DFT results

Fe₂Co₂Pd₃Ni intermetallic in P2/m, Zn_Pd (next to 4 Co, 4 Fe and 4 Pd), 1/12 substitution | r2SCAN (remark: doubtful: the cell isn't fully relaxed) | density of states within about 0.4 eV of the Fermi level: 0.651 states/eV per atom | spin polarisation near the Fermi level: -59.35 % | net spin moment of the cell: 47.14 μB | largest spin moment on one atom: 3.250 μB
A15 V3Sb in Pm-3n, Sn substituting for Sb, 1 in 8 | vdW-DF-cx | density of states within about 0.4 eV of the Fermi level: 0.963 states/eV per atom
BaNiGa₂ intermetallic in Cmcm | HSE06 | density of states within about 0.4 eV of the Fermi level: 0.432 states/eV per atom
CaTiNbIr2 in I-4m2, Sc substituting for Ca, 1 in 5 | r2SCAN+SOC | density of states within about 0.4 eV of the Fermi level: 0.599 states/eV per atom